First-principles data

| formula | system | functional | remark | result |
|---|---|---|---|---|
| H interstitial in 2:3:1 (In:Ga:Zn) amorphous In-Ga-Zn oxide | number of atoms: 174, sample index: 3 | r2SCAN + transition-state theory | a learned potential made the glass; the activation energy is too high, to judge by measurements | log10 of the defect's diffusivity in cm²/s (charge +1, at 100 °C) -16.2; log10 of the defect's diffusivity in cm²/s (charge +1, at 200 °C) -13.3; log10 of the defect's diffusivity in cm²/s (charge +1, at 300 °C) -11.3; log10 of the defect's diffusivity in cm²/s (charge +1, at 400 °C) -10.0 |
| H_i in amorphous InGaZnO4 with a low mass density of 5.53 g/cm³ | number of atoms: 168, sample index: 4 | r2SCAN + transition-state theory | a learned potential made the glass; the activation energy is too high, to judge by measurements; corrected for the glass's own relaxation | log10 of the defect's diffusivity in cm²/s (charge +1, at 100 °C) -19.5; log10 of the defect's diffusivity in cm²/s (charge +1, at 200 °C) -15.7; log10 of the defect's diffusivity in cm²/s (charge +1, at 300 °C) -13.3; log10 of the defect's diffusivity in cm²/s (charge +1, at 400 °C) -11.5 |
| an O vacancy in amorphous In-Ga-Zn oxide (In:Ga:Zn = 1:1:2) | 162-atom sample no. 2 | HISS + transition-state theory with r2SCAN prefactors | a learned potential made the glass; not checked against measurements; the highest saddle's energy is only estimated | log10 of the defect's diffusivity in cm²/s (at 100 °C, Fermi level at the conduction band minimum, with trapping at charge 0) -26.3; log10 of the defect's diffusivity in cm²/s (at 200 °C, Fermi level at the conduction band minimum, with trapping at charge 0) -20.9; log10 of the defect's diffusivity in cm²/s (at 300 °C, Fermi level at the conduction band minimum, with trapping at charge 0) -17.5; log10 of the defect's diffusivity in cm²/s (at 400 °C, Fermi level at the conduction band minimum, with trapping at charge 0) -15.1 |
| V_O defect in amorphous In-Ga-Zn oxide, In/Ga/Zn = 4/2/3 | sample average | DD-PBE0 + transition-state theory with r2SCAN prefactors | a learned potential made the glass; not checked against measurements | log10 of the defect's diffusivity in cm²/s (at 100 °C, Fermi level at the conduction band minimum, with trapping at charge 0) -22.3; log10 of the defect's diffusivity in cm²/s (at 200 °C, Fermi level at the conduction band minimum, with trapping at charge 0) -17.7; log10 of the defect's diffusivity in cm²/s (at 300 °C, Fermi level at the conduction band minimum, with trapping at charge 0) -14.7; log10 of the defect's diffusivity in cm²/s (at 400 °C, Fermi level at the conduction band minimum, with trapping at charge 0) -12.6 |